Simulation summary

crystal & symmetry & theory & result \\
\hline
Cs-Ga compound CsGa$_7$ & R$\bar{3}$m & DFT-r2SCAN & ħω_p,a 3.1 eV; plasma frequency ω$_p$ along c 0.98 eV \\
Y-Pd compound Y$_3$Pd$_5$ & Cmcm & DFT-r2SCAN & intraband plasma frequency Ω$_p$ 3.4 eV; Fermi velocity v$_F$ (rms) 0.52 ×10⁶ m/s; total DOS at the Fermi level (both spins) 0.33 per eV per atom; electron-phonon coupling strength 0.21; electron–phonon transport coupling constant λ$_{tr}$ 0.21; phonon energy at which the cumulative transport electron-phonon coupling reaches half its total 9.7 meV \\
lanthanum platinum boride (LaPt$_2$B) & P6$_2$22 & DFT-r2SCAN & intraband plasma frequency Ω$_p$ 2.7 eV; Fermi velocity v$_F$ (rms) 0.44 ×10⁶ m/s; logarithmic average phonon frequency ω$_{log}$ 11 meV; Allen–Dynes root-mean-square phonon frequency ω$_2$ 24 meV; Eliashberg function moment 2∫ω α²F(ω) dω 180 meV²; phonon energy ħω where cumulative λ(ω) reaches λ/2 9.9 meV \\
Fe-Ir compound Fe$_5$Ir & P4/mmm & DFT-PBEsol & plasma frequency of the majority-spin carriers 4.0 eV; density of states at the Fermi energy in the majority spin channel 0.56 per eV per atom; λ$_{ep}$ for majority-spin carriers 0.35; λ$_{tr}$ (majority spin) 0.36; Drude plasma energy ħω_p in the minority-spin channel 2.6 eV; minority-spin density of states at the Fermi level 0.44 per eV per atom \\
titanium vanadium carbide (Ti$_2$V$_3$C$_4$) & C2/m & DFT-r2SCAN & intraband plasma frequency Ω$_p$ 3.0 eV; Fermi velocity v$_F$ (rms) 0.29 ×10⁶ m/s; total DOS at the Fermi level (both spins) 0.44 per eV per atom; electron-phonon coupling strength 0.41; electron–phonon transport coupling constant λ$_{tr}$ 0.43; phonon energy at which the cumulative transport electron-phonon coupling reaches half its total 34 meV \\
Cu-Hf-In compound Cu$_2$HfIn & Fm$\bar{3}$m & PBEsol + SOC & intraband plasma frequency Ω$_p$ 5.5 eV; Fermi velocity v$_F$ (rms) 0.75 ×10⁶ m/s; logarithmic average phonon frequency ω$_{log}$ 12 meV; Allen–Dynes root-mean-square phonon frequency ω$_2$ 14 meV; Eliashberg function moment 2∫ω α²F(ω) dω 55 meV²; phonon energy ħω where cumulative λ(ω) reaches λ/2 11 meV \\
Nb5S4 & I4/m & DFT-r2SCAN & intraband plasma frequency Ω$_p$ 3.1 eV; Fermi velocity v$_F$ (rms) 0.36 ×10⁶ m/s; logarithmic average phonon frequency ω$_{log}$ 18 meV; Allen–Dynes root-mean-square phonon frequency ω$_2$ 23 meV; Eliashberg function moment 2∫ω α²F(ω) dω 400 meV²; phonon energy ħω where cumulative λ(ω) reaches λ/2 19 meV \\
C14 MgIr$_2$ & - & PBEsol + SOC & ħω_p,a 3.5 eV; plasma frequency ω$_p$ along c 3.8 eV \\
Hf-Ga compound Hf$_2$Ga & I4/mcm & PBEsol + SOC & ħω_p,a 3.5 eV; plasma frequency ω$_p$ along c 5.1 eV \\
platinum silicide (PtSi$_2$) & Pnnm & PBEsol + SOC & ħω_p,a 3.4 eV; b-axis plasma energy 4.9 eV; plasma frequency ω$_p$ along c 3.1 eV \\
Sc-Pd-Zn compound ScPdZn & Cmcm & DFT-r2SCAN & intraband plasma frequency Ω$_p$ 4.9 eV; Fermi velocity v$_F$ (rms) 0.55 ×10⁶ m/s; total DOS at the Fermi level (both spins) 0.51 per eV per atom; electron-phonon coupling strength 0.35; electron–phonon transport coupling constant λ$_{tr}$ 0.35; phonon energy at which the cumulative transport electron-phonon coupling reaches half its total 14 meV \\
Ta-Ru compound TaRu$_3$ & Pm$\bar{3}$m & DFT-r2SCAN & intraband plasma frequency Ω$_p$ 8.0 eV; Fermi velocity v$_F$ (rms) 0.61 ×10⁶ m/s; total DOS at the Fermi level (both spins) 0.97 per eV per atom; electron-phonon coupling strength 0.76; electron–phonon transport coupling constant λ$_{tr}$ 0.75; phonon energy at which the cumulative transport electron-phonon coupling reaches half its total 17 meV \\
nickel phosphide (Ni$_2$P) & P$\bar{6}$2m & DFT-r2SCAN & ħω_p,a 3.9 eV; plasma frequency ω$_p$ along c 3.7 eV \\
Ir$_4$SiP & P4/mmm & DFT-r2SCAN & intraband plasma frequency Ω$_p$ 8.5 eV; Fermi velocity v$_F$ (rms) 0.81 ×10⁶ m/s; total DOS at the Fermi level (both spins) 0.61 per eV per atom; electron-phonon coupling strength 0.39; electron–phonon transport coupling constant λ$_{tr}$ 0.43; phonon energy at which the cumulative transport electron-phonon coupling reaches half its total 16 meV \\
LaRh2P2 & P4/nmm & DFT-r2SCAN & ħω_p,a 3.7 eV; plasma frequency ω$_p$ along c 2.1 eV \\
PtSbS & P2$_1$3 & DFT-r2SCAN & intraband plasma frequency Ω$_p$ 2.6 eV; Fermi velocity v$_F$ (rms) 0.31 ×10⁶ m/s; logarithmic average phonon frequency ω$_{log}$ 16 meV; Allen–Dynes root-mean-square phonon frequency ω$_2$ 21 meV; Eliashberg function moment 2∫ω α²F(ω) dω 260 meV²; phonon energy ħω where cumulative λ(ω) reaches λ/2 20 meV \\
DyPt2Si & Pnma & DFT-r2SCAN & intraband plasma frequency Ω$_p$ 2.8 eV; Fermi velocity v$_F$ (rms) 0.37 ×10⁶ m/s; total DOS at the Fermi level (both spins) 0.39 per eV per atom; electron-phonon coupling strength 0.48; electron–phonon transport coupling constant λ$_{tr}$ 0.50; phonon energy at which the cumulative transport electron-phonon coupling reaches half its total 9.6 meV \\
Ba-Ir-Cu compound Ba$_2$IrCu & R3m & DFT-r2SCAN & intraband plasma frequency Ω$_p$ 2.1 eV; Fermi velocity v$_F$ (rms) 0.43 ×10⁶ m/s; logarithmic average phonon frequency ω$_{log}$ 8.7 meV; Allen–Dynes root-mean-square phonon frequency ω$_2$ 12 meV; Eliashberg function moment 2∫ω α²F(ω) dω 12 meV²; phonon energy ħω where cumulative λ(ω) reaches λ/2 9.0 meV \\
Nb-Au compound NbAu$_2$ & P6/mmm & PBEsol + SOC & intraband plasma frequency Ω$_p$ 4.7 eV; Fermi velocity v$_F$ (rms) 0.70 ×10⁶ m/s; logarithmic average phonon frequency ω$_{log}$ 16 meV; Allen–Dynes root-mean-square phonon frequency ω$_2$ 18 meV; Eliashberg function moment 2∫ω α²F(ω) dω 71 meV²; phonon energy ħω where cumulative λ(ω) reaches λ/2 19 meV \\
monoclinic CoGe & C2/m & DFT-r2SCAN & intraband plasma frequency Ω$_p$ 4.4 eV; Fermi velocity v$_F$ (rms) 0.46 ×10⁶ m/s; total DOS at the Fermi level (both spins) 0.47 per eV per atom; electron-phonon coupling strength 0.28; electron–phonon transport coupling constant λ$_{tr}$ 0.26; phonon energy at which the cumulative transport electron-phonon coupling reaches half its total 18 meV \\
La-Ir-In compound La$_2$IrIn$_8$ & P4/mmm & PBEsol + SOC & ħω_p,a 4.8 eV; plasma frequency ω$_p$ along c 2.9 eV \\
yttrium platinum antimonide (YPt$_5$Sb) & P4/mmm & DFT-r2SCAN & intraband plasma frequency Ω$_p$ 2.8 eV; Fermi velocity v$_F$ (rms) 0.65 ×10⁶ m/s; total DOS at the Fermi level (both spins) 0.13 per eV per atom; electron-phonon coupling strength 0.12; electron–phonon transport coupling constant λ$_{tr}$ 0.12; phonon energy at which the cumulative transport electron-phonon coupling reaches half its total 11 meV \\
niobium nickel boride (NbNiB) & Cmcm & DFT-r2SCAN & intraband plasma frequency Ω$_p$ 3.4 eV; Fermi velocity v$_F$ (rms) 0.35 ×10⁶ m/s; total DOS at the Fermi level (both spins) 0.40 per eV per atom; electron-phonon coupling strength 0.30; electron–phonon transport coupling constant λ$_{tr}$ 0.31; phonon energy at which the cumulative transport electron-phonon coupling reaches half its total 22 meV \\
Ti2VSi6 & C222 & DFT-r2SCAN & ħω_p,a 4.3 eV; b-axis plasma energy 4.4 eV; plasma frequency ω$_p$ along c 3.8 eV \\